Computed values

DFT-r2SCAN predicts that CaV2O6 (C2/m) has an electrons per atom (filled shells, V 3d) of 2.9, a band centre from the valence band top (filled shells, V 3d) of -2.93 eV, an electrons per atom (filled shells, O 2p) of 4.8 and a band centre from the valence band top (filled shells, O 2p) of -1.91 eV.

DFT-r2SCAN predicts that Ca3Pt3Ga (Cmcm) has an electrons per atom (filled shells, Pt 5d) of 9.3, a band centre from the Fermi level (filled shells, Pt 5d) of -3.35 eV, an electrons per atom (filled shells, Ga 4s) of 1.5, a band centre from the Fermi level (filled shells, Ga 4s) of -6.67 eV, an electrons per atom (filled shells, Ga 4p) of 2.4 and a band centre from the Fermi level (filled shells, Ga 4p) of -3.36 eV.